Calculated properties

Calculations on an O atom (bonded to 3 In at 2.07 to 2.08 Å) in a-InGaZnO (In:Ga:Zn = 10:1:1) (sample 2, generated by quenching, no defect introduced) with HSE06 on r2SCAN geometries (remark: such values missed their lab check; a learned potential made the glass) yield a ¹⁷O C_Q of 5.99 MHz. With r2SCAN+rVV10, we obtain for W_2 on Si(100)-(2×1) fully terminated by H at one H per dimer atom (most stable structure found, including reactions with the surface) (remark: this method missed its lab check; an atom lies within the surface; includes the cost of raising sunken adatoms to the surface; it reacts with the surface, and a lower structure may well be missing) an energy gain per atom on clustering of isolated adatoms (positive if clustering is favourable) of 1.30 eV. With rev-vdW-DF2 on r2SCAN+rVV10 geometries, we obtain for the reaction B-N + H2O → B-OH + H-N of one molecule with one B-N bond in amorphous SiBCN containing 8 atomic percent hydrogen (modeled as Si28B24N54C8H10) (for one 1.51 Å bond taken as typical, between an attacked B with 2 N and 1 C nearest neighbours and a leaving N with 1 B and 2 Si at 124° and 140° to the bond) (remark: barely checked against measurements; the glass is a bond-switching model; this glass's gap and easiest reactions may be those of defects; probably about 0.2 eV too low, to judge by coupled cluster on molecules) a saddle-point energy (isolated molecule + pristine glass taken as zero) of 1.02 eV and an activation energy E_a from the lowest-energy pre-reaction state at the bond of 1.49 eV. Calculations on a C atom (in CH3; bonded to 3 H, and to 2 Zn of the surface) of the adsorbed product of the step AlMe2* → AlMe* + Me* (earlier: AlMe3 monomer dissociates at its bond to Me) on pristine am-InGaZnO4 surface (0.86 nm⁻² coverage) with HSE06 ΔSCF on r2SCAN+rVV10 geometries (remark: its lab check passed, but had no case like this; one small patch, and a learned potential made the glass; the product may have lower forms) yield a C 1s core-level binding energy (CLBE, from the surface's pre-adsorption vacuum level, aligned to one measured peak) of 290.06 eV. With DD-r2SCAN, we obtain for Zn on Al's site next to interstitial H in wurtzite AlN [P63mc] (in its lowest form at each charge) (remark: the pair may not be bound; not checked against measurements) a relaxation volume (charge state -2, electron reservoir at the VBM) of 8.5 Å3, a relaxation volume in charge state -2 with the Fermi level at the conduction band minimum of -5.6 Å3, a sensitivity of the defect formation energy to biaxial tensile strain in the (001) plane, charge state -2, electron chemical potential at the VBM of -331 meV/%, a minimum ∂E_form/∂ε over orientations, uniaxial tension along [100] with lateral relaxation, charge state -2, Fermi level at E_v of -120 meV/% and a max. dE_f/dε over orientations (uniaxial stress ∥ [100], tensile ε > 0, q = -2, E_F = E_VBM) of -117 meV/%. Calculations on wurtzite AlN alloyed with Gd at 8.33% of the cation sites ((0001) thin film, -2% epitaxial strain, one Al44Gd4N48 SQS supercell, lowest unconstrained path found for ferroelectric switching of 48 f.u.) with r2SCAN+rVV10 (remark: 4f levels left out) yield a V_TS per cation of 21.66 Å3, a ratio of lattice constants c/a at the transition state of 1.671 and a calculated energy band gap (at the transition state) of 3.75 eV. With PBE0-D3(BJ)/SMD//B3LYP-D4, we obtain for Si–O bond cleavage in SiH3–OSiH3 (HSQ cluster model) by HF in aqueous solution (1 M etchant, 3 more waters treated explicitly, associative channel) (remark: this method missed its lab check; in ωB97M-V/SMD it lies below a neighboring minimum, so is no barrier from that side) a relative Gibbs free energy of TS1 (Si-F bond forming and 2 H transfers, 25 °C, separated reactants set to zero) of 47.6 kJ/mol and a ΔG(TS2, 2 H transfers) vs. separated reactants at 25 °C of 44.9 kJ/mol. Calculations on the reaction Ru(EtCp)(dmpd) → C14H19Ru* + H* (by C-H scission; Ru(EtCp)(dmpd) = (2,4-dimethylpentadienyl)(ethylcyclopentadienyl)ruthenium) at a full inhibitor layer of acetylacetone (enol) (bound by Hacac → C5H7O2* + ½ H2; 2.5 per nm²), less one molecule per cell, on bare Ru(0001) surface (cell footprint 1.57 nm²) with optB88-vdW//r2SCAN+rVV10 (remark: not checked against measurements) yield an energy of the transition state with respect to the separated reactants of -0.38 eV, an activation energy from the adsorbed state of 0.79 eV, an E_TS(inhibited) − E_TS(uninhibited), each at its best site of 0.67 eV and a reaction energy before product desorption, relative to the separated reactants of -1.11 eV. With r2SCAN meta-GGA, we obtain for chlorine at a Σ5 coincidence-site-lattice symmetric tilt boundary in fcc Cu, (210) plane and [001] tilt axis (substitutional at Cu site, 7.0 solute atoms/nm²) (remark: the solute changed the boundary's structure; the solute may have parted the grains) a shortest Cl–Cu interatomic distance of 2.26 Å, a Cl solute Bader net charge of -0.60 e and a solute-induced expansion normal to the boundary (relative to the clean boundary) of 1.73 Å. With ωB97X-D3(BJ), we obtain for gaseous Sc(NH2)2⁺ (singlet, cation of: diamidoscandium) a zero-point vibrational energy (ZPVE) of 1.339 eV, an ω_min (harmonic) of 160 cm-1 and an ω_max (harmonic) of 3608 cm-1. With BEEF-vdW + harmonic transition-state theory on rescaled rev-vdW-DF2 geometries and vibrations, we obtain for outward migration of hydrogen at the Mo(321) stepped surface (H coverage 1.8 atoms/nm², from the most stable site at 2.15–4.3 Å depth to the most stable subsurface site up to 2.15 Å deep, tunneling neglected) a log₁₀[k(200 °C)/s⁻¹] of 10.9, a log₁₀[k(300 °C)/s⁻¹] of 11.3 and a log₁₀[k(400 °C)/s⁻¹] of 11.6. Calculations on atomic O adsorbed on amorphous SiO2 with 4.1 F per nm² (adsorbate density 0.69 nm^-2) with r2SCAN+rVV10 (remark: distant slab atoms move, so it may depend on the cell's size; one small patch, and a learned potential made the glass; the surface is metastable, as it has a lower form; a bond of the surface opens) yield a total Bader charge summed over the adsorbate atoms, net of nuclear charge of -0.83 e, a vacuum-level change caused by the adsorbate of 0.04 eV and an absolute value of the Hirshfeld magnetic moment on the adsorbate of 0.00 Bohr magnetons. Calculations on PH3 bound to the (001) face of β-Mo2N terminated by both molybdenum and nitrogen with optB88-vdW//rev-vdW-DF2 (remark: the same calculation in rev-vdW-DF2 missed its lab check) yield an adsorption energy ΔE_ads (exothermic negative) of -1.26 eV. Calculations on wurtzite BeO alloyed with Zn at 16.7% of the cation sites (zero stress, one Be40Zn8O48 special quasirandom structure (SQS)) with r2SCAN+rVV10 yield a mean Bader charge on Be atoms of 1.76 e, a mean Bader charge on Zn atoms of 1.29 e and a mean Bader charge on O atoms of -1.68 e. With rev-vdW-DF2//r2SCAN+rVV10, we obtain for bis(cyclopentadienyl)dimethylhafnium adsorbed on a full inhibitor layer of trimethoxy(propyl)silane (bound by Si(nPr)(OMe)3 + H* → SiC5H13O2* + CH4O; 2.5 per nm²), less one molecule per cell, on a-HfO2 with a surface OH coverage of 6.7 per nm² (cell footprint 1.19 nm²) (remark: not checked against measurements; one patch of a glass that a learned potential made) a molecular ΔE_ads (negative for binding) of -0.91 eV. With rev-vdW-DF2//r2SCAN+rVV10, we obtain for the reaction Si2Cl6(g) + H* → SiCl3* + SiHCl3(g) (exchange with a surface group; the two bonds swap partners) at a surface Ge atom next to Si on H-covered Si(001)-2×1 (2.36 nm² cell) (remark: not checked against measurements; a lower path may exist) an energy barrier relative to the adsorbed reactants of 2.10 eV, a barrier height measured from the separated reactants of 1.61 eV, an E(TS) − E(adsorbed products) of 2.58 eV and an overall energy barrier including desorption (largest rise from any state to a subsequent one) of 2.10 eV. With HSE06 ΔSCF, we obtain for an O atom (bonded to 3 Al at 1.78 to 1.97 Å; 2.4 Å from the defect's centre; 1.6 Å into the amorphous Al2O3 from the interface) at an O vacancy (charge 0; 0.3 Å into the amorphous Al2O3 from the interface) in a stack of a-ZrO2/a-Al2O3 stack (remark: atoms' shifts narrowly missed their lab check; one small model of the interface; includes this model's interface dipole) an O 1s chemical shift from the average binding energy in the bulk-like region of the amorphous ZrO2 in the absence of the defect of 1.08 eV. Calculations on an O atom (bonded to 1 In and 2 Ga at 1.85 to 2.14 Å) in a-InGaZnO (In:Ga:Zn = 1:2:1) (sample 4, generated by quenching, no defect introduced) with r2SCAN with semicore states (remark: such values missed their lab check; a learned potential made the glass) yield a ¹⁷O C_Q of 4.85 MHz. With DLPNO-CCSD(T)/CBS//B3LYP-D4 plus ωB97M-V/SMD solvation, we obtain for the aqueous reaction H2O2 + SiH(OH)(PH2)(SiH3) → H2O + Si(OH)2(PH2)(SiH3) (undissociated molecules at 1 mol/L in pure water, no explicit solvent) (remark: checked against only a few measurements) a Δ_rG(25 °C) of -447.9 kJ/mol. Calculations on Si(OEt)4 adsorbed on bare RuAl(110) (coverage 1.00 per nm², reacted: split into SiC6H15O3 (on Al and Ru) and C2H5O (on Al and Ru), 1 Si-O bond opened) with rev-vdW-DF2 (remark: the same calculation in r2SCAN+rVV10 missed its lab check; other products may be lower) yield an E_ads for reactive adsorption from the gas phase (negative if exothermic) of -1.87 eV. With PBE0-D3(BJ)/SMD//B3LYP-D4 with no outer waters, we obtain for [Fe(H2O)6]³⁺ + C6H5O⁻ ⇌ [Fe(C6H5O)(H2O)5]²⁺ + H2O in water (ligand, in any protonation state: phenolate) (remark: the same calculation in ωB97M-V/SMD missed its lab check; the method's mean absolute error on like measurements is 8.8 log units; a ligand is largely a radical, so the oxidation state is only formal) a log K for binding at 25 °C of 25.1. Calculations on the fourth transition state in the aqueous cleavage of the Si-N bond of Si(NH2)2(OH)-NHSiH3 (a cluster model of silicon nitride) by water (helped by HF) (3 further explicit waters, etchant at 1 mol/L, associative path; at this point: Si-N breaks) with ωB97M-V/SMD//B3LYP-D4 yield a bond order (Wiberg) of the Si–N linkage to the departing fragment of 0.12, an IAO atomic charge at the Si centre of 1.85 e and a leaving-nitrogen IAO charge of -1.01 e. Calculations on gaseous Hf(NMe2) (name: (dimethylamido)hafnium) with ωB97M-V//ωB97X-D3(BJ) yield a Hf 5d AO contribution to the ionized MO (vertical ionization) of 88 %, a fraction of the orbital vacated by vertical ionization not spanned by the occupied free-atom shells of 9 % and a root-mean-square orbital radius r_rms of the electron removed by vertical ionization of 1.4 Å. Calculations on the gas-phase dissociative electron attachment e⁻ + MoCpH(CO)2 → MoH(CO)2⁻ + Cp with r2SCAN-D4//ωB97X-D3(BJ) (remark: not checked against measurements; a ground state's spin is unsure) yield a 0 K thermochemical limit for the reaction of 2.47 eV.